First-principles data

With HSE12s, we obtain for wolframite-type nickel(II) molybdate in P2/c, No. 13 ((010) biaxial strain, ε = +2%) (remark: not the ground state) a volume of 10.7 Å³/atom.